DFT results

| formula | space group | functional | Δn(ω→0) in the IPA | static refractive index in the independent-particle approximation |
|---|---|---|---|---|
| NaCaTaS4 | Pnma | r²SCAN+rVV10 with independent particles and HSE06's gap, at long wavelengths | 0.078 | 2.17 |
| Hg2Sb4O5Br4 | P21/c | r²SCAN with independent particles and HSE06's gap, at long wavelengths | 0.209 | 2.14 |